Calculated properties

Q: What does r2SCAN-D4//ωB97X-D3(BJ) give for gaseous Co(SiCl3)(acac) (acac: acetylacetonate)?
A: The spin-state splitting ΔEDQ = E(doublet) − E(quartet) is 8.5 kJ/mol.